{"formula": "monoclinic rubidium silver telluride (RbAg3Te2)", "sg": "C2/m, monoclinic", "case": "(001) facet, atoms: as cut", "xc": "HSE06, as a correction to r2SCAN+rVV10", "ionisation energy calculated with HSE06 [eV]": 2.24, "electron affinity χ calculated with HSE06 [eV]": 1.24}
{"formula": "orthorhombic SbAsSe3", "sg": "Pnma, orthorhombic", "xc": "HSE06", "calculated minimum direct band gap [eV]": 0.99}
{"formula": "orthorhombic RbSbB2O6", "sg": "Pmn21, orthorhombic", "xc": "HSE06+D3", "calculated electronic band gap [eV]": 5.12}
{"formula": "β′-ZnAg", "sg": "Pm-3m, cubic", "xc": "r2SCAN", "calculated density [g cm⁻³]": 9.29, "E_hull (compound itself excluded from the hull) [meV per atom]": 17, "E_coh [eV/atom]": 2.20, "density of states at the Fermi level [per eV per atom]": 0.23}
{"formula": "monoclinic ScSr2SbO6", "measured": "ScSr2SbO6 (tetragonal): density 5.49 g/cm³", "xc": "r2SCAN", "calculated density [g cm⁻³]": 5.58, "E_hull (compound itself excluded from the hull) [meV per atom]": -94, "E_coh [eV/atom]": 5.69}
{"formula": "orthorhombic hafnium copper silicide (HfCuSi)", "sg": "Pnma, orthorhombic", "xc": "r2SCAN", "mean E_vac for a set of vacancies [eV]": 2.01}
{"formula": "monoclinic RuB26N27", "sg": "Cm, monoclinic", "xc": "r2SCAN+rVV10", "remark": "the magnetic order is undecided", "maximum magnetic moment on an individual atom [Bohr magnetons]": 0.52, "volume magnetization μ_0M [T]": 0.02, "energy advantage of parallel spin alignment over the best alternative arrangement [meV per magnetic atom]": 0.0}
{"formula": "monoclinic CuBSeS", "sg": "Cc, monoclinic", "xc": "HSE06", "mean atomic volume [Å^3/atom]": 15.5}
{"formula": "orthorhombic intermetallic BaMg2Pt", "sg": "Cmcm, orthorhombic", "xc": "r2SCAN", "mean atomic volume [Å^3/atom]": 26.8}
{"formula": "HgGa2Te2", "sg": "R-3m", "xc": "HSE06", "calculated minimum direct band gap [eV]": 1.10, "calculated energy gap including spin-orbit interaction [eV]": 0.57}
{"formula": "orthorhombic thallium tantalum sulfide (TlTa2S4)", "sg": "Imm2, orthorhombic", "xc": "r2SCAN+rVV10", "mean atomic volume [Å^3/atom]": 22.3}
{"formula": "tetragonal intermetallic TiPt8", "sg": "I4/mmm, tetragonal", "case": "(411) facet", "xc": "r2SCAN", "surface energy σ [J/m^2]": 2.00}